Rb2CdU3S8 [R3m] was studied in r2SCAN+rVV10, where its effective DOS N_v (T = 300 K) equals 8.2e+20 per cm³, its energy offset ΔE to the next same-spin valence band equals 0.00 eV and its energy separation between the spin-up and spin-down valence-band maxima equals 1.62 eV. Li₂Mg₃PuO₆ [C2/m] was studied in r2SCAN, where its effective DOS N_v (T = 300 K) equals 3.6e+20 per cm³, its energy offset ΔE to the next same-spin valence band equals 0.10 eV and its energy separation between the spin-up and spin-down valence-band maxima equals 1.89 eV. Within r2SCAN+U, Cs₂LiFe₃F₁₂ [R3̄m] is found to have an effective DOS N_v (T = 300 K) of 9.2e+19 per cm³, an energy offset ΔE to the next same-spin valence band of 0.44 eV and an energy separation between the spin-up and spin-down valence-band maxima of 0.31 eV. Rb2MgPu2Se6 [C2/m] was studied in r2SCAN+rVV10, where its effective DOS N_v (T = 300 K) equals 8.5e+19 per cm³, its energy offset ΔE to the next same-spin valence band equals 0.20 eV and its energy separation between the spin-up and spin-down valence-band maxima equals 0.48 eV. Within r2SCAN+U+rVV10, TlCaVBr₆ [C2/c] is found to have an effective DOS N_v (T = 300 K) of 1.5e+19 per cm³, an energy offset ΔE to the next same-spin valence band of 0.27 eV and an energy separation between the spin-up and spin-down valence-band maxima of 0.00 eV. BaNiF₅ [P2₁2₁2₁] was studied in r2SCAN+U, where its effective DOS N_v (T = 300 K) equals 1.3e+20 per cm³, its energy offset ΔE to the next same-spin valence band equals 0.00 eV and its energy separation between the spin-up and spin-down valence-band maxima equals 0.90 eV. Within r2SCAN+U, hexagonal rubidium hexafluoromanganate(IV) is found to have an effective DOS N_v (T = 300 K) of 4.8e+21 per cm³, an energy offset ΔE to the next same-spin valence band of 0.00 eV and an energy separation between the spin-up and spin-down valence-band maxima of 0.22 eV. SnV3O8 [Cm] was studied in r2SCAN+U, where its effective DOS N_v (T = 300 K) equals 8.3e+20 per cm³, its energy offset ΔE to the next same-spin valence band equals 0.33 eV and its energy separation between the spin-up and spin-down valence-band maxima equals 1.97 eV. Li₅Nb₆O₁₈ [P1] was studied in r2SCAN, where its effective DOS N_v (T = 300 K) equals 9.5e+20 per cm³, its energy offset ΔE to the next same-spin valence band equals 0.04 eV and its energy separation between the spin-up and spin-down valence-band maxima equals 0.01 eV. Na₂LiTiCl₆ [P1] was studied in r2SCAN+U, where its effective DOS N_v (T = 300 K) equals 5.1e+20 per cm³, its energy offset ΔE to the next same-spin valence band equals 1.63 eV and its energy separation between the spin-up and spin-down valence-band maxima equals 1.71 eV. Within r2SCAN+U, Li3CrF6 [C2/c] is found to have an effective DOS N_v (T = 300 K) of 1.1e+21 per cm³, an energy offset ΔE to the next same-spin valence band of 0.00 eV and an energy separation between the spin-up and spin-down valence-band maxima of 2.14 eV. Within r2SCAN+U+rVV10, MnF₆ [P1̄] is found to have an effective DOS N_v (T = 300 K) of 1.8e+20 per cm³, an energy offset ΔE to the next same-spin valence band of 0.14 eV and an energy separation between the spin-up and spin-down valence-band maxima of 0.49 eV. CuGeF₆ [P2₁/c] was studied in r2SCAN, where its effective DOS N_v (T = 300 K) equals 4.6e+20 per cm³, its energy offset ΔE to the next same-spin valence band equals 0.00 eV and its energy separation between the spin-up and spin-down valence-band maxima equals 0.83 eV. Within r2SCAN+U, MgCr₃O(PO₄)₃ [P2₁/m] is found to have an effective DOS N_v (T = 300 K) of 5.1e+20 per cm³, an energy offset ΔE to the next same-spin valence band of 0.60 eV and an energy separation between the spin-up and spin-down valence-band maxima of 0.57 eV. Within r2SCAN, Sr2AgZnF8 [P-1] is found to have an effective DOS N_v (T = 300 K) of 7.6e+20 per cm³, an energy offset ΔE to the next same-spin valence band of 0.58 eV and an energy separation between the spin-up and spin-down valence-band maxima of 0.58 eV. Within r2SCAN+U+rVV10, CsCuMnCl₅ [C2/c] is found to have an effective DOS N_v (T = 300 K) of 6.2e+19 per cm³, an energy offset ΔE to the next same-spin valence band of 0.18 eV and an energy separation between the spin-up and spin-down valence-band maxima of 0.69 eV.